MgCu<sub>2</sub>ZnO<sub>4</sub> [Pmm2] by rev-vdW-DF2 -> formation energy -1.4 eV/atom
HfIr<sub>7</sub> [Fm-3m] by PBEsol -> formation energy -0.4 eV/atom
SrNiZnSi [R3m] by SevenNet-l3i5 (machine-learned potential) -> formation energy -0.4 eV/atom
Ga<sub>5</sub>N<sub>3</sub>PAs [R3m] by HSE06 (remark: doubtful: it includes the strain energy of another functional's geometry) -> formation energy -0.2 eV/atom
FeCoNi [Pnma] by MS1 (remark: doubtful: it includes the strain energy of another functional's geometry) -> formation energy 0.0 eV/atom
LiLaPd [P-62m] by PBEsol -> formation energy -0.5 eV/atom
Ni<sub>12</sub>AlAs<sub>3</sub> [P4/mmm] by r2SCAN -> formation energy -0.2 eV/atom
SnGe<sub>3</sub>Se<sub>3</sub>Te [Amm2] by SevenNet-l3i5 (machine-learned potential) -> formation energy -0.2 eV/atom
CdGePAs [Pc] by r2SCAN -> formation energy -0.2 eV/atom
Ca<sub>6</sub>Si<sub>2</sub>NF [Fm-3m] by r2SCAN -> formation energy -1.2 eV/atom
CoPd<sub>7</sub>Si<sub>2</sub> [I4/mmm] by r2SCAN (remark: doubtful) -> formation energy -0.4 eV/atom
Li<sub>2</sub>RuO<sub>3</sub> (lithium ruthenate) [C2/m] by PBEsol -> formation energy -1.6 eV/atom
Y<sub>2</sub>AgZn<sub>4</sub>Ga<sub>3</sub> [P-4m2] by PBEsol -> formation energy -0.4 eV/atom
BiCrI<sub>6</sub> [C2] by LDA (remark: doubtful: it includes the strain energy of another functional's geometry) -> formation energy -1.0 eV/atom
Ba<sub>3</sub>Al<sub>2</sub>Se<sub>6</sub> [I4/mmm] by r2SCAN -> formation energy -1.7 eV/atom
FeMoCo<sub>16</sub> [C2/m] by PBEsol -> formation energy 0.0 eV/atom
YCr<sub>2</sub>Ga<sub>2</sub> [I4/mmm] by r2SCAN -> formation energy -0.3 eV/atom
n = 2 Ruddlesden–Popper Sr<sub>3</sub>Ti<sub>2</sub>O<sub>7</sub> by HSE06 -> formation energy -3.3 eV/atom
Ru<sub>2</sub>Pt<sub>7</sub> [P-31m] by HSE06 -> formation energy 0.0 eV/atom
IrRh3 [Pm-3m] by r2SCAN -> formation energy 0.0 eV/atom
VCo<sub>7</sub> [P-6m2] by r2SCAN+rVV10 (remark: doubtful) -> formation energy 0.0 eV/atom
SrCaIr<sub>3</sub>Rh [R-3m], R-3m-ordered, unlike-pair fraction 75% by mBEEF (remark: doubtful: it includes the strain energy of another functional's geometry) -> formation energy -0.3 eV/atom
U<sub>2</sub>SbN<sub>2</sub> [P-3m1] by HSE06 -> formation energy -1.4 eV/atom
TaIrCoCu [F-43m] by PBEsol -> formation energy -0.2 eV/atom